We ran MACE-MPA-0 (machine-learned potential) on Rb6AsBi (P-6m2) and found that its VRH shear modulus G is 3.26 GPa, its VRH Young's modulus is 8.81 GPa, its elastic constant C11 is 14.91 GPa, its elastic constant C12 is 11.33 GPa, its elastic constant C13 is 4.32 GPa and its elastic constant C33 is 20.04 GPa.
When Pt2PTe3 (P-3m1) is calculated with MACE-MPA-0 (machine-learned potential), the VRH shear modulus G is 11.70 GPa, the VRH Young's modulus is 30.10 GPa, the elastic constant C11 is 109.2 GPa, the elastic constant C12 is 49.72 GPa, the elastic constant C13 is 18.30 GPa and the elastic constant C33 is 6.00 GPa.
We ran PET-OMat-S (machine-learned potential) on MoSnO4 (I41md) (remark: not the ground state) and found that its VRH shear modulus G is 73.99 GPa, its VRH Young's modulus is 196.9 GPa, its elastic constant C11 is 386.6 GPa, its elastic constant C12 is 15.91 GPa, its elastic constant C13 is 145.3 GPa and its elastic constant C33 is 386.7 GPa.
When Al2GaIn2P3Sb2 (C2) is calculated with SevenNet-0+D3(BJ) (machine-learned potential), the VRH shear modulus G is 21.44 GPa, the VRH Young's modulus is 57.54 GPa, the max. Γ phonon freq. (computed cell) is 370.8 cm^-1, the ΔH_mix relative to In3Al2P3Sb2 (Imm2) and Ga3Al2P3Sb2 (Imm2) is 3.458 meV/atom, the Poisson's ratio from the Hill-averaged bulk and shear moduli is 0.342 and the hardness (Vickers, empirical estimate) is 3.238 GPa.
When Zr2Rh2SbAs (P-4m2) is calculated with r2SCAN meta-GGA, the VRH shear modulus G is 66.29 GPa, the VRH Young's modulus is 173.8 GPa, the ΔH_mix relative to ZrRhSb (F-43m) and ZrRhAs (F-43m) is 23.02 meV/atom, the Poisson's ratio from the Hill-averaged bulk and shear moduli is 0.311, the polycrystalline longitudinal sound velocity is 5.433 km s⁻¹ and the polycrystalline shear wave velocity is 2.846 km s⁻¹.
When CsAgRuBr6 (P312) is calculated with PET-OMat-S (machine-learned potential), the VRH shear modulus G is 3.42 GPa, the VRH Young's modulus is 9.29 GPa, the elastic constant C11 is 19.32 GPa, the elastic constant C12 is 12.31 GPa, the elastic constant C13 is 6.66 GPa and the elastic constant C33 is 12.20 GPa.
When Al3PtCa (Fmm2) is calculated with PET-OMAD-S (machine-learned potential), the VRH shear modulus G is 30.70 GPa, the VRH Young's modulus is 81.41 GPa, the Poisson's ratio from the Hill-averaged bulk and shear moduli is 0.326, the polycrystalline longitudinal sound velocity is 4.676 km s⁻¹, the polycrystalline shear wave velocity is 2.377 km s⁻¹ and the θ_D from the mean sound velocity is 295.6 K.
When FePd3Au (C2/c) is calculated with EAM (force field), the VRH shear modulus G is 48.53 GPa, the VRH Young's modulus is 134.0 GPa, the Poisson's ratio from the Hill-averaged bulk and shear moduli is 0.381, the polycrystalline longitudinal sound velocity is 4.393 km s⁻¹, the polycrystalline shear wave velocity is 1.927 km s⁻¹ and the θ_D from the mean sound velocity is 265.4 K.
We ran PET-OMat-S (machine-learned potential) on BiMgCa (I4/mmm) and found that its VRH shear modulus G is 21.77 GPa, its VRH Young's modulus is 54.35 GPa, its elastic constant C11 is 63.17 GPa, its elastic constant C12 is 33.30 GPa, its elastic constant C13 is 14.26 GPa and its elastic constant C33 is 74.29 GPa.
When HgCaO2 (P63/mmc) is calculated with MACE-MPA-0 (machine-learned potential), the VRH shear modulus G is 15.71 GPa, the VRH Young's modulus is 43.59 GPa, the elastic constant C11 is 83.52 GPa, the elastic constant C12 is 32.07 GPa, the elastic constant C13 is 46.06 GPa and the elastic constant C33 is 236.2 GPa.
We ran PET-OMat-S (machine-learned potential) on Ru4VHf5 (P4/mmm) (remark: not the ground state) and found that its VRH shear modulus G is 81.97 GPa, its VRH Young's modulus is 212.1 GPa, its elastic constant C11 is 319.3 GPa, its elastic constant C12 is 89.36 GPa, its elastic constant C13 is 105.5 GPa and its elastic constant C33 is 302.2 GPa.
When SnRhTe (P21/c) is calculated with DFT (PBEsol), the VRH shear modulus G is 57.65 GPa, the VRH Young's modulus is 146.8 GPa, the Poisson's ratio from the Hill-averaged bulk and shear moduli is 0.274, the polycrystalline longitudinal sound velocity is 4.589 km s⁻¹, the polycrystalline shear wave velocity is 2.562 km s⁻¹ and the θ_D from the mean sound velocity is 303.0 K.